An interstitial C atom in CaLaPd6 [P4/mmm] was studied in BEEF-vdW, where its ΔM_tot of the cell on adding one C atom equals 0.00 Bohr magnetons.
Within PBEsol-1/2, BiGaO4 [Cmmm] is found to have a PBEsol-1/2 band gap indirectness (E_dir − Eg) of 0.00 eV.
SrMnO3 [R-3m] was studied in r²SCAN+U, where its maximum atomic magnetic moment μ_max equals 2.51 Bohr magnetons, its net magnetization equals 0.00 T and its E(lowest non-FM order) − E(FM) equals -80 meV per magnetic atom. Measurements on SrMnO3 (cubic perovskite, Pm-3m) find an ordered moment of 2.6 μB (for Mn).
Within r²SCAN, against HSE06's band edges, an interstitial H atom in TlScS2 [P6_3/mmc] is found to have a donor ionization energy ΔED from the conduction band edge of 0.86 eV, a defect acceptor level above the valence band edge of 0.58 eV, an ionization energy of the deepest defect level, measured from the nearer band edge of 0.58 eV and a formation energy of interstitial H⁺ with the Fermi level at the valence band maximum of 1.10 eV.
Rb2Te3 [Immm] was studied in DFT-HSE06, where its calculated energy gap equals 1.25 eV.
MnGaO3 [P-1] was studied in DFT-r2SCAN, where its maximum atomic magnetic moment μ_max equals 3.21 Bohr magnetons, its net magnetization equals 0.00 T and its E(lowest non-FM order) − E(FM) equals -39 meV per magnetic atom.
Within DFT-HSE06, (CH4)(S8)2 [P-4] is found to have a calculated lowest direct bandgap of 3.36 eV.
Within r²SCAN+rVV10, C4H4O4N4 [Pna2_1] is found to have a calculated energy gap of 2.47 eV.
NdCuGe [P6_3/mmc] was studied in DFT-r2SCAN, where its shear modulus G equals 49 GPa and its tensile modulus equals 124 GPa.
AgNiO2 [P1] was studied in a learned potential, on slabs that it relaxed and DFT didn't, where its mean surface energy γ of the equilibrium morphology (slabs relaxed by ML force field, not by DFT) equals 0.61 J m⁻², its area fraction of the dominant facet family in the Wulff shape (MLIP-relaxed slabs, no DFT relaxation) equals 59 %, its flatness of the Wulff polyhedron based on surface slabs relaxed only with a machine-learned force field equals 2.92, its equilibrium morphology elongation (slabs optimised with an ML potential, not with DFT) equals 1.04 and its Wulff particle sphericity Ψ (surface slabs relaxed by a machine-learning force field, not DFT) equals 0.74.
Within an optimally tuned hybrid (PBE-based), CuGa2O2(PO4) [C2/c] is found to have a tuned short-range Hartree–Fock exchange fraction of 32.9 % and a Wannier function spread (tuning orbital) of 0.61 Å².
Y2Mg2Si2Te [R3m] was studied in r²SCAN+rVV10, where its formation energy equals -0.71 eV per atom.
Within DFT-HSE06, CsNb3O8 [Pmmn] is found to have a calculated energy gap of 4.15 eV.
Within r²SCAN+rVV10, KGa3Cl8 [P2/c] is found to have a self-trapped hole (STH) binding energy of 1.14 eV and a hole polaron level above the VBM of 2.73 eV.
Ir10Cu2Au16Be12Cd2Al3 [Cm] was studied in DFT-r2SCAN, where its calculated energy gap equals 0.00 eV.
Mn4Rh6CuAuIn4 [P2_1] was studied in DFT-r2SCAN, where its mass density equals 10.39 g cm⁻³, its E_compound − E_competing phases equals 39 meV per atom, its E_coh equals 4.34 eV per atom and its DOS(EF) equals 0.31 per eV per atom.